## tetragonal HfSiO$_{4}$ (hafnium silicate) [I4$_{1}$/amd], Nb substituting for Hf
HSE results
nearest-neighbour Nb–O distance, charge state +1: 2.04 Å
displacement of Nb from the lattice site in charge state +1: 0.00 Å
nearest-neighbour Nb–O distance, charge state 0: 2.12 Å
displacement of Nb from the lattice site in charge state 0: 0.00 Å
nearest-neighbour Nb–O distance, charge state -1: 2.11 Å
displacement of Nb from the lattice site in charge state -1: 0.17 Å

## rhombohedral ZnInGaO$_{4}$ (indium gallium zinc oxide) [R3m], Nb substituting for In
HSE results
nearest-neighbour Nb–O distance, charge state +2: 1.96 Å
displacement of Nb from the lattice site in charge state +2: 0.10 Å
nearest-neighbour Nb–O distance, charge state +1: 2.05 Å
displacement of Nb from the lattice site in charge state +1: 0.05 Å

## tetragonal BTO, Nb substituting for Ti
HSE results
remark: the perfect host is probably unstable at 0 K
nearest-neighbour Nb–O distance, charge state +1: 1.87 Å
displacement of Nb from the lattice site in charge state +1: 0.07 Å

## α-quartz silica, Nb substituting for Si
DD-RSH-CAM results
nearest-neighbour Nb–O distance, charge state +1: 1.80 Å
displacement of Nb from the lattice site in charge state +1: 0.10 Å
nearest-neighbour Nb–O distance, charge state 0: 1.87 Å
displacement of Nb from the lattice site in charge state 0: 0.13 Å
nearest-neighbour Nb–O distance, charge state -2: 1.81 Å
displacement of Nb from the lattice site in charge state -2: 0.70 Å

## α-gallium(III) oxide [R$\bar{3}$c], Nb substituting for Ga
DD-RSH-CAM results
nearest-neighbour Nb–O distance, charge state +2: 1.88 Å
displacement of Nb from the lattice site in charge state +2: 0.00 Å
nearest-neighbour Nb–O distance, charge state +1: 1.90 Å
displacement of Nb from the lattice site in charge state +1: 0.06 Å
nearest-neighbour Nb–O distance, charge state 0: 2.08 Å
displacement of Nb from the lattice site in charge state 0: 0.00 Å

## α-tin monoxide [P4/nmm], Nb substituting for Sn
HSE results
nearest-neighbour Nb–O distance, charge state +2: 1.94 Å
displacement of Nb from the lattice site in charge state +2: 0.31 Å
nearest-neighbour Nb–O distance, charge state +1: 1.96 Å
displacement of Nb from the lattice site in charge state +1: 0.41 Å

## monoclinic WO$_{3}$ (tungsten(VI) oxide) [P2$_{1}$/c], Nb substituting for W
DD-RSH-CAM results
remark: this charge state isn't settled
nearest-neighbour Nb–O distance, charge state +3: 1.77 Å
displacement of Nb from the lattice site in charge state +3: 0.86 Å
nearest-neighbour Nb–O distance, charge state +2: 1.79 Å
displacement of Nb from the lattice site in charge state +2: 0.50 Å
nearest-neighbour Nb–O distance, charge state -1: 1.77 Å
displacement of Nb from the lattice site in charge state -1: 0.05 Å

## hexagonal lanthana, Nb substituting for La
r²SCAN results
nearest-neighbour Nb–O distance, charge state -2: 1.90 Å
displacement of Nb from the lattice site in charge state -2: 0.69 Å

## orthorhombic Si$_{2}$ON$_{2}$ (disilicon dinitride oxide) [Cmc2$_{1}$], Nb substituting for Si
HSE results
nearest-neighbour Nb–O distance, charge state +1: 1.84 Å
displacement of Nb from the lattice site in charge state +1: 0.11 Å
nearest-neighbour Nb–O distance, charge state 0: 1.87 Å
displacement of Nb from the lattice site in charge state 0: 0.22 Å
nearest-neighbour Nb–O distance, charge state -1: 1.92 Å
displacement of Nb from the lattice site in charge state -1: 0.30 Å

## tetragonal HfO$_{2}$ (hafnia) [P4$_{2}$/nmc], Nb substituting for Hf
HSE results
nearest-neighbour Nb–O distance, charge state +1: 1.91 Å
displacement of Nb from the lattice site in charge state +1: 0.00 Å
nearest-neighbour Nb–O distance, charge state 0: 2.00 Å
displacement of Nb from the lattice site in charge state 0: 0.01 Å
nearest-neighbour Nb–O distance, charge state -1: 2.13 Å
displacement of Nb from the lattice site in charge state -1: 0.01 Å

## Nb on Mo's site beside O on S's site in free-standing monolayer 2H-MoS2
HSE results
remark: such sites, shapes and spins missed their lab check
nearest-neighbour Nb–O distance in charge state +1: 2.02 Å
Bader partial charge on the Nb atom, cell charge +1: 1.88 e
nearest-neighbour O–Nb distance in charge state +1: 2.02 Å
Bader partial charge on the O atom, cell charge +1: -1.11 e
spin magnetic moment per supercell, charge state 0: 1 μB
nearest-neighbour Nb–O distance in charge state 0: 2.01 Å

## α-aluminum oxide [R$\bar{3}$c], Nb substituting for Al
DD-RSH-CAM results
nearest-neighbour Nb–O distance, charge state +2: 1.88 Å
displacement of Nb from the lattice site in charge state +2: 0.05 Å
nearest-neighbour Nb–O distance, charge state +1: 1.90 Å
displacement of Nb from the lattice site in charge state +1: 0.08 Å
nearest-neighbour Nb–O distance, charge state 0: 2.03 Å
displacement of Nb from the lattice site in charge state 0: 0.08 Å

## cubic yttria, Nb substituting for Y, substitutional site 8a, coordination number 6 with O ligands, mean bond length at the site 2.28 Å
HSE results
nearest-neighbour Nb–O distance, charge state -1: 2.31 Å
displacement of Nb from the lattice site in charge state -1: 0.07 Å